AgGaO2 in Pna21, holes
functional: r2SCAN+SOC
remark: The undoped crystal's own electrons and holes change the coefficient by 10 μV/K or more up to 10¹⁹ per cm³ at 600 K and up to 10²⁰ at 900 K, and the second set's often at heavier doping and lower temperature too. Those values, of which some even have their sign reversed, hang on the gap, and on giving electrons and holes the same relaxation time. r2SCAN usually makes a gap too narrow. HSE06 gives these bands a gap of 1.78 eV; The holes are so heavy that they may hop rather than move in bands, which the calculation assumes
thermopower S with 1e+18 carriers/cm³ at 600 K: -310 uV/K
thermopower S with 1e+19 carriers/cm³ at 600 K: 578 uV/K
thermopower S with 1e+20 carriers/cm³ at 600 K: 450 uV/K
thermopower S with 1e+21 carriers/cm³ at 600 K: 254 uV/K

Ag₂Ga₂GeO₆ in C2/m, monoclinic, free holes
functional: r2SCAN+SOC
thermopower S with 1e+18 carriers/cm³ at 600 K: 720 uV/K
thermopower S with 1e+19 carriers/cm³ at 600 K: 522 uV/K
thermopower S with 1e+20 carriers/cm³ at 600 K: 324 uV/K
thermopower S with 1e+21 carriers/cm³ at 600 K: 131 uV/K

AgPb₂Br₅ in C2/c, monoclinic, n-type carriers
functional: r2SCAN+SOC
thermopower S with 1e+18 carriers/cm³ at 600 K: -703 uV/K
thermopower S with 1e+19 carriers/cm³ at 600 K: -504 uV/K
thermopower S with 1e+20 carriers/cm³ at 600 K: -306 uV/K
thermopower S with 1e+21 carriers/cm³ at 600 K: -109 uV/K

Sr₂ZnS₃ in Pnma, orthorhombic, n-type carriers
functional: r2SCAN+SOC
thermopower S with 1e+18 carriers/cm³ at 600 K: -508 uV/K
thermopower S with 1e+19 carriers/cm³ at 600 K: -312 uV/K
thermopower S with 1e+20 carriers/cm³ at 600 K: -139 uV/K

CaCdPb in P-62m, holes
functional: r2SCAN+SOC
remark: The undoped crystal's own electrons and holes change the coefficient by 10 μV/K or more up to 10²⁰ per cm³ at 300 K, up to 10²¹ at 600 K and up to 10²¹ at 900 K, and the second set's often at heavier doping and lower temperature too. Those values, of which some even have their sign reversed, hang on the overlap, and on giving electrons and holes the same relaxation time. r2SCAN can close a real gap. HSE06 gives these bands no gap
thermopower S with 1e+18 carriers/cm³ at 600 K: -49 uV/K
thermopower S with 1e+19 carriers/cm³ at 600 K: -49 uV/K
thermopower S with 1e+20 carriers/cm³ at 600 K: -51 uV/K
thermopower S with 1e+21 carriers/cm³ at 600 K: -14 uV/K

half-Heusler NbRuSb in F4̄3m, cubic, n-type carriers
functional: HSE06+SOC
thermopower S with 1e+18 carriers/cm³ at 600 K: -536 uV/K
thermopower S with 1e+19 carriers/cm³ at 600 K: -340 uV/K
thermopower S with 1e+20 carriers/cm³ at 600 K: -160 uV/K
thermopower S with 1e+21 carriers/cm³ at 600 K: -73 uV/K

InSbS4 in P2/m, electrons
functional: HSE06+SOC
thermopower S with 1e+18 carriers/cm³ at 600 K: -568 uV/K
thermopower S with 1e+19 carriers/cm³ at 600 K: -370 uV/K
thermopower S with 1e+20 carriers/cm³ at 600 K: -182 uV/K
thermopower S with 1e+21 carriers/cm³ at 600 K: -63 uV/K

KCuThS₃ in Cmcm, orthorhombic, n-type carriers
functional: r2SCAN+SOC
thermopower S with 1e+18 carriers/cm³ at 600 K: -601 uV/K
thermopower S with 1e+19 carriers/cm³ at 600 K: -404 uV/K
thermopower S with 1e+20 carriers/cm³ at 600 K: -214 uV/K
thermopower S with 1e+21 carriers/cm³ at 600 K: -69 uV/K

AuSb₂S₂ in P2₁/m, monoclinic, free holes
functional: r2SCAN+SOC
remark: The undoped crystal's own electrons and holes change the coefficient by 10 μV/K or more up to 10²¹ per cm³ at 300 K, up to 10²¹ at 600 K and up to 10²¹ at 900 K, and the second set's often at heavier doping and lower temperature too. Those values hang on the overlap, and on giving electrons and holes the same relaxation time. r2SCAN can close a real gap. HSE06 gives these bands no gap
thermopower S with 1e+18 carriers/cm³ at 600 K: 5 uV/K
thermopower S with 1e+19 carriers/cm³ at 600 K: 5 uV/K
thermopower S with 1e+20 carriers/cm³ at 600 K: 5 uV/K
thermopower S with 1e+21 carriers/cm³ at 600 K: 3 uV/K

NaBa₃BiO₆ in R3̄c, rhombohedral, n-type carriers
functional: r2SCAN+SOC
thermopower S with 1e+18 carriers/cm³ at 600 K: -518 uV/K
thermopower S with 1e+19 carriers/cm³ at 600 K: -322 uV/K
thermopower S with 1e+20 carriers/cm³ at 600 K: -145 uV/K
thermopower S with 1e+21 carriers/cm³ at 600 K: -36 uV/K

Ca₂VN₃ in C2/c, monoclinic, n-type carriers
functional: HSE06+SOC
thermopower S with 1e+18 carriers/cm³ at 600 K: -722 uV/K
thermopower S with 1e+19 carriers/cm³ at 600 K: -524 uV/K
thermopower S with 1e+20 carriers/cm³ at 600 K: -326 uV/K
thermopower S with 1e+21 carriers/cm³ at 600 K: -134 uV/K

BaHfN₂ in P4/nmm, tetragonal, free holes
functional: HSE06+SOC
thermopower S with 1e+18 carriers/cm³ at 600 K: 688 uV/K
thermopower S with 1e+19 carriers/cm³ at 600 K: 491 uV/K
thermopower S with 1e+20 carriers/cm³ at 600 K: 302 uV/K
thermopower S with 1e+21 carriers/cm³ at 600 K: 136 uV/K

ordered Mg₀.₅Zn₀.₅O in R3̄m, rhombohedral, n-type carriers
functional: HSE06+SOC
thermopower S with 1e+18 carriers/cm³ at 600 K: -429 uV/K
thermopower S with 1e+19 carriers/cm³ at 600 K: -237 uV/K
thermopower S with 1e+20 carriers/cm³ at 600 K: -83 uV/K

orthorhombic MgSiN2 in Pna21, electrons
functional: HSE06+SOC
thermopower S with 1e+18 carriers/cm³ at 600 K: -454 uV/K
thermopower S with 1e+19 carriers/cm³ at 600 K: -260 uV/K
thermopower S with 1e+20 carriers/cm³ at 600 K: -97 uV/K

K₂ZnCr₄O₁₄·2H₂O in P1̄, triclinic, n-type carriers
functional: r2SCAN+SOC
remark: The electrons are so heavy that they may hop rather than move in bands, which the calculation assumes
thermopower S with 1e+18 carriers/cm³ at 600 K: -778 uV/K
thermopower S with 1e+19 carriers/cm³ at 600 K: -580 uV/K
thermopower S with 1e+20 carriers/cm³ at 600 K: -381 uV/K
thermopower S with 1e+21 carriers/cm³ at 600 K: -185 uV/K

NaGaCl4 in P212121, electrons
functional: HSE06+SOC
thermopower S with 1e+18 carriers/cm³ at 600 K: -499 uV/K
thermopower S with 1e+19 carriers/cm³ at 600 K: -303 uV/K
thermopower S with 1e+20 carriers/cm³ at 600 K: -129 uV/K

InGa₂Sb₃ in Cc, monoclinic, free holes
functional: HSE06+SOC
thermopower S with 1e+18 carriers/cm³ at 600 K: 452 uV/K
thermopower S with 1e+19 carriers/cm³ at 600 K: 288 uV/K
thermopower S with 1e+20 carriers/cm³ at 600 K: 122 uV/K

Ca₂Sb in I4/mmm, tetragonal, free holes
functional: HSE06+SOC
thermopower S with 1e+18 carriers/cm³ at 600 K: -132 uV/K
thermopower S with 1e+19 carriers/cm³ at 600 K: 297 uV/K
thermopower S with 1e+20 carriers/cm³ at 600 K: 309 uV/K
thermopower S with 1e+21 carriers/cm³ at 600 K: 129 uV/K

Ag₂CdSiTe₄ in I4̄2m, tetragonal, n-type carriers
functional: r2SCAN+SOC
remark: The undoped crystal's own electrons and holes change the coefficient by 10 μV/K or more up to 10¹⁸ per cm³ at 900 K, and the second set's often at heavier doping and lower temperature too. Those values hang on the gap, and on giving electrons and holes the same relaxation time. r2SCAN usually makes a gap too narrow. HSE06 gives these bands a gap of 0.90 eV
thermopower S with 1e+18 carriers/cm³ at 600 K: -320 uV/K
thermopower S with 1e+19 carriers/cm³ at 600 K: -175 uV/K
thermopower S with 1e+20 carriers/cm³ at 600 K: -112 uV/K

Nb₃S₅ in P1, triclinic, n-type carriers
functional: r2SCAN+SOC
remark: The undoped crystal's own electrons and holes change the coefficient by 10 μV/K or more up to 10²¹ per cm³ at 300 K, up to 10²¹ at 600 K and up to 10²¹ at 900 K, and the second set's often at heavier doping and lower temperature too. Those values, of which some even have their sign reversed, hang on the overlap, and on giving electrons and holes the same relaxation time. r2SCAN can close a real gap. HSE06 gives these bands no gap
thermopower S with 1e+18 carriers/cm³ at 600 K: 64 uV/K
thermopower S with 1e+19 carriers/cm³ at 600 K: 64 uV/K
thermopower S with 1e+20 carriers/cm³ at 600 K: 55 uV/K
thermopower S with 1e+21 carriers/cm³ at 600 K: -16 uV/K

Ca₅Ga₂Sb₆ in Pbam, orthorhombic, n-type carriers
functional: HSE06+SOC
thermopower S with 1e+18 carriers/cm³ at 600 K: -109 uV/K
thermopower S with 1e+19 carriers/cm³ at 600 K: -282 uV/K
thermopower S with 1e+20 carriers/cm³ at 600 K: -151 uV/K
thermopower S with 1e+21 carriers/cm³ at 600 K: -20 uV/K

Ruddlesden-Popper Ca₄Ti₃O₁₀, free holes
functional: HSE06
remark: The holes are so heavy that they may hop rather than move in bands, which the calculation assumes
thermopower S with 1e+18 carriers/cm³ at 600 K: 839 uV/K
thermopower S with 1e+19 carriers/cm³ at 600 K: 640 uV/K
thermopower S with 1e+20 carriers/cm³ at 600 K: 442 uV/K
thermopower S with 1e+21 carriers/cm³ at 600 K: 243 uV/K

Sb₂TeSe₂ in R3m, rhombohedral, n-type carriers
functional: HSE06+SOC
thermopower S with 1e+18 carriers/cm³ at 600 K: -215 uV/K
thermopower S with 1e+19 carriers/cm³ at 600 K: -208 uV/K
thermopower S with 1e+20 carriers/cm³ at 600 K: -100 uV/K

AgAlTeS in Cc, monoclinic, n-type carriers
functional: HSE06+SOC
thermopower S with 1e+18 carriers/cm³ at 600 K: -369 uV/K
thermopower S with 1e+19 carriers/cm³ at 600 K: -183 uV/K
thermopower S with 1e+20 carriers/cm³ at 600 K: -62 uV/K